First-principles data

Calculations on an O atom (bonded to 4 Zn; 3.27 Å from the defect) at an O vacancy (charge 0; the missing O was bonded to 4 Zn; nearest metals Zn at 1.4 Å, Zn at 1.9 Å, Zn at 1.9 Å, Ga at 3.3 Å and Zn at 3.5 Å) in non-crystalline Ga-Zn oxide of metal composition Ga:Zn = 1:5 with DFT (r2SCAN) (remark: not checked against measurements; a learned potential made the glass; with the core hole its sign may differ) yield an O 1s binding energy shift in the initial-state approximation, relative to the O mean in the pristine film of 0.11 eV and an initial-state ΔBE(O 1s) vs. the same atom without the defect of -0.51 eV.
Calculations on wurtzite GaN with 4.17% Mg on the cation sublattice and 4.17% O on the anion sublattice (σ = 0, single SQS configuration, Ga₄₆Mg₂N₄₆O₂) with DFT (r2SCAN) (remark: not checked against measurements) yield an electromechanical coupling factor kt² of 1.6 %.
Calculations on the reaction SiH4(g) → SiH3* + H* (dissociative adsorption; SiH3 goes to the Ge atom and H to the Si atom) at the two atoms of one dimer (bare Si and bare Ge) on 2×1-reconstructed clean Si(001) (slab model with a 2.36 nm² lateral cell) with r2SCAN+rVV10 (remark: not checked against measurements) yield a ΔE_ads before reaction (negative if bound) of -0.49 eV and a reaction energy with the separated reactants as the zero of energy, to the product of -1.96 eV.
With DFT (r2SCAN), we obtain for an O atom (bonded to 4 Zn; 3.49 Å from the defect) at an O vacancy (charge 0; the missing O was bonded to 4 Zn; nearest metals Zn at 1.5 Å, Zn at 1.8 Å, Zn at 2.0 Å, Zn at 2.4 Å and Zn at 3.2 Å) in non-crystalline In-Zn oxide of metal composition In:Zn = 1:5 (remark: such values missed their lab check; a learned potential made the glass) a NQCC C_Q for ¹⁷O of 3.19 MHz and an asymmetry ηQ of the quadrupole coupling tensor of 0.81.
With r2SCAN+rVV10, we obtain for InMe3 adsorbed on a free monolayer of h-BN (coverage 0.74 per nm², intact) (remark: not checked against measurements) an adsorption energy (negative if bound) of -0.61 eV.
Calculations on O-doped wurtzite AlN with O on 6.25% of anion sites and charge-compensating vacancies on 2.08% of cation sites (film orientation: (0001), biaxial strain: -3%, cell: Al₄₇N₄₅O₃) with DFT (r2SCAN) (remark: the same calculation in r2SCAN+rVV10 missed its lab check) yield an optical dielectric constant normal to the c-axis of 4.02 and an ε∞ (E ∥ c) of 4.26.
With LAK on r2SCAN geometries, we obtain for an O atom (bonded to 2 In and 2 Zn; 2.77 Å from the defect) at an O vacancy holding one H (charge -1; as H on metal; the missing O was bonded to 3 In and 1 Zn; nearest metals In at 1.7 Å, Zn at 2.1 Å, In at 2.5 Å, In at 2.6 Å and In at 3.4 Å) in amorphous 5:1:3 indium-gallium-zinc oxide (remark: such values missed their lab check; a learned potential made the glass; it may ionize in a larger cell; metals trap two of the electrons, and in HSE06 such forms are almost never as stable as charge +1) a NQCC C_Q for ¹⁷O of -3.39 MHz.
Calculations on a substitutional Ta impurity at the Al site (Ta_Al) in α-aluminum oxide in R-3c, rhombohedral (charge +2, atom: Al with 6 O at 1.81 to 2.07 Å, 2.8 Å from the defect) with DFT (r2SCAN) yield a net Bader charge on Al in the ground state of 2.50 e and a change in Al Bader charge relative to the perfect crystal of -0.01 e.
With HSE06 ΔSCF on r2SCAN+rVV10 geometries, we obtain for a Cl atom (bonded to Si of the surface) of reacted BCl3 (split into BCl2 (on Si) and Cl (on Si)) on clean Si(100)-p(2×2) with buckled dimers (surface concentration Γ = 0.85 nm⁻²) (remark: not checked against measurements; other products may be lower) a ΔEB(Cl 2p3/2) relative to B-bonded Cl in BCl₃ gas of -2.93 eV.
With HSE06 on r2SCAN geometries, we obtain for an extra Ba atom in organosilicate glass (SiCOH) with two methyl groups to three Si (mean over cells' lowest sites) (remark: not checked against measurements; the glass is a bond-switching model) a (0/+2) thermodynamic transition level above the valence band edge of 4.75 eV.
Calculations on Ba-alloyed SrTiO₃ perovskite with 1 Ba on the Sr sublattice per 4 formula units ((001) film at -2% biaxial strain, space group Cmm2, pseudocubic axes a ≤ b, single domain at 0 K and fixed strain) with DFT-PBEsol (remark: the same calculation in r2SCAN+rVV10 missed its lab check; for one orientation of the dopants; the cell is polar, so this may be a frozen ferroelectric's response; r2SCAN+rVV10 missed a lab check of how strain shifts anatase's soft mode; omits the quantum motion that keeps real SrTiO3 non-polar) yield an induced out-of-plane polarisation at a field of 1 MV/cm, in the softer sense of 4.53 μC cm⁻² and an out-of-plane energy storage density at 1 MV/cm (softer polarity) of 2.32 J/cm³.
Calculations on the gas-phase dissociative electron attachment e⁻ + Al(OiPr)3 → Al(OiPr)2 + OiPr⁻ with ωB97M-V//ωB97X-D3(BJ) (remark: not checked against measurements) yield a thermochemical onset at 0 K of 3.36 eV.
Calculations on a free-standing (001) film of 6 cation layers cut from polar orthorhombic (Pca21) ZrO2 (polar axis c, with 3 H2O taken up on each face and 1 × (H⁺ taken off on the positive face and H⁺ added on the negative face) per 27 Å² cell) with LDA on r2SCAN+rVV10 geometries (remark: not checked against measurements) yield an E_surf (mean of both faces, relative to the crystal and free H2O at 0 K) of -1.1 J/m^2, an energy with respect to the bulk monoclinic (P21/c) phase and isolated H₂O at 0 K of -266.2 meV per cation and a bulk energy of the parent phase with respect to monoclinic P21/c bulk of 40.1 meV per cation.
With HSE06 on r2SCAN geometries, we obtain for an O atom (bonded to 4 Zn; to 3 Zn without the defect; 3.29 Å from the defect) at an O vacancy holding one H (charge -1; as H on metal; the missing O was bonded to 4 Zn; nearest metals Zn at 1.6 Å, Zn at 1.8 Å, Zn at 1.9 Å, Zn at 2.1 Å and Zn at 2.9 Å) in amorphous Ga-Zn oxide (Ga:Zn = 1:2) (remark: such values missed their lab check; a learned potential made the glass; it may ionize in a larger cell; metals trap two of the electrons, and in HSE06 such forms are almost never as stable as charge +1) a NQCC C_Q for ¹⁷O of -2.70 MHz.
With DFT (r2SCAN), we obtain for h-BN-like AlN with 33.3% Sc substitution on the cation sublattice, layers constrained to be planar (wz (0001) in-plane lattice, ε∥ = +3%, 1 SQS, Al₃₂Sc₁₆N₄₈) (remark: not checked against measurements) an energy referenced to the wurtzite film of 76.3 meV per formula unit.
Calculations on WF₆ on hydroxylated β-Ga₂O₃(010) (5.8 terminal and 5.8 bridging OH per nm²) (undissociated, 0.73 molecules/nm²) with rev-vdW-DF2//r2SCAN+rVV10 (remark: not checked against measurements; at best metastable, as a reacted form is lower in r2SCAN+rVV10; a bond of the surface opens) yield an adsorption energy (negative if bound) of -0.71 eV.
Calculations on an In atom (neighbours O at 2.06, 2.08, 2.15, 2.21, 2.25 and 2.57 Å; nearest metal In at 3.11 Å; 5.37 Å from the defect) at an O vacancy (charge +1; the missing O was bonded to 3 In and 1 Ga; nearest metals In at 1.9 Å, In at 2.1 Å, Ga at 2.2 Å, In at 2.7 Å and Ga at 3.3 Å) in amorphous In-Ga oxide (In:Ga = 2:1) with LAK on r2SCAN geometries (remark: not checked against measurements; a learned potential made the glass; the isotropic part lacks core polarization; this form is never the stable one in HSE06) yield an isotropic hyperfine interaction with the indium-115 nucleus of 44.7 MHz, a principal hyperfine parameter Aii of ¹¹⁵In (smallest in magnitude) of 42.5 MHz, a ¹¹⁵In A-tensor principal value (middle by absolute value) of 42.8 MHz and a ¹¹⁵In HFCC (largest-magnitude principal component) of 48.7 MHz.
Calculations on an O atom (bonded to 4 In at 2.14 to 2.35 Å) in non-crystalline In-Ga oxide of metal composition In:Ga = 3:1 (defect-free quenched configuration #4) with HSE06 on r2SCAN geometries (remark: such values missed their lab check; a learned potential made the glass) yield a NQCC C_Q for ¹⁷O of 3.07 MHz.
Calculations on a monovacancy (V_Ge) in diamond-cubic germanium (at the measured lattice, charge -2, spin 1, about C3v symmetry, nucleus: Ge with 3 Ge at 2.49 to 2.51 Å, with the most spin, mean of 3 alike) with DD-PBE0 on HSE06 geometries (remark: the ground state is unsure; probably depends on the cell's size; sensitive to the k-mesh; the isotropic part lacks core polarization) yield a ⁷³Ge Fermi contact hyperfine interaction of -75.2 MHz and a ⁷³Ge dipolar hyperfine constant T (A∥ = a_iso + 2T) of -3.67 MHz.
With optB88-vdW//PBE0-D3(BJ), we obtain for the gas-phase reaction Al(C2H5)2(hfac) → Al(CF2C(O)CHC(CF3)O)(C2H5) + CH3CH2F (hfac: hexafluoroacetylacetonate) (remark: not checked against measurements) a molar reaction enthalpy at 298 K of 100.3 kJ mol⁻¹.
With hybrid DFT (HSE06), we obtain for an N dangling bond (backed by three Ga) with added H near the interface of SiO2 on the polar faces of GaN (1.0 Å inside GaN from interface 2, SiO₂/GaN on the (000-1) N face) (remark: one site in one model; shallow levels aren't counted; a lower structure may be missing) a stable charge state q for EF anywhere in the GaN band gap of 0.00 e.
Calculations on a Ga atom (bonded to 4 O; 2.24 Å from the defect) at interstitial H (charge -1; as H on metal; nearest metals Zn at 1.6 Å, Ga at 2.2 Å, Ga at 2.4 Å, Ga at 2.9 Å and Ga at 3.0 Å) in non-crystalline Ga-Zn oxide of metal composition Ga:Zn = 1:1 with HSE06 on r2SCAN geometries (remark: such values missed their lab check; a learned potential made the glass; usually not the lowest form at this charge; the sign means little, as η is near 1) yield a C_Q(⁷¹Ga) of -23.5 MHz.
With scalar-relativistic Hartree-Fock, we obtain for a two-atom system of uncharged Ti and Rb in free space (different orbitals for different spins, lowest state found) (remark: unlike r2SCAN's) a net number of unpaired electrons at 0.25 Å of 3, a net number of unpaired electrons at 0.35 Å of 3, a net number of unpaired electrons at 0.6 Å of 3, a net number of unpaired electrons at 1 Å of 5 and a net number of unpaired electrons at 1.2 Å of 5.
Calculations on an Al-on-Zr antisite defect (Al_Zr) in Zr₃Al in Pm-3m, cubic with r2SCAN + dilute-defect thermodynamics (remark: not checked against measurements) yield an effective formation energy at 300 °C in the stoichiometric crystal of 0.86 eV, an E_f^eff (300 °C, 0.2 at.% excess Al) of 0.00 eV and an E_f^eff (300 °C, 0.2 at.% excess Zr) of 1.72 eV.